1. BAs (space group P63/mmc), sheet, 4 layers: rev-vdW-DF2 cleavage energy Ecl 0.31 J/m2
2. ZrTe2 (space group P-3m1), freestanding sheet, 5 layers thick: PBE+D3(BJ) cleavage energy Ecl 0.62 J/m2